Simulation summary

According to r²SCAN, K2NiF4-type Sr2CoO4 has a bulk modulus K of 130 GPa.

At the r²SCAN level, Mn2FeCoP2 (Pmc21) shows a net magnetization of 0.00 Bohr magnetons per atom.

At the r²SCAN level, monoclinic Sr2AgIn3 (Cm, no. 8) shows a density of 6.06 g/cm3, an E_hull (compound itself excluded from the hull) of 9 meV/atom, a crystal binding energy relative to isolated atoms of 2.81 eV atom⁻¹ and a N(E_F) of 0.50 per eV per atom.

At the r²SCAN level, a neutral O vacancy defect in monoclinic Zr3SnO8 (P2, no. 3) (under oxygen-rich conditions) shows an energy of formation of 4.53 eV.